Calculated properties

H2S adsorbed on α-cristobalite SiO2(101) with 4.9 Si-H per nm², coverage 0.61 per nm², intact
functional: RPBE-D3//r²SCAN+rVV10
remark: not checked against measurements
energy of adsorption, negative when adsorption is favorable: -0.24 eV